First-principles data

At the PBEsol level, monoclinic HfSi5N8 in Pm (+3.6% equibiaxial strain in (001)) shows a calculated band gap of 2.86 eV.